Computed values

[r2SCAN+D4] GaGeI3Br2 [P-1]: calculated least direct gap = 2.59 eV
[HSE] thortveitite-type Mg₂As₂O₇: calculated least direct gap = 5.52 eV
[HSE] NaBiO₃ [Pnna, #52]: calculated least direct gap = 1.98 eV
[HSE] Ag₅Sn₂Cl₉ [I4/mmm, #139]: calculated least direct gap = 1.87 eV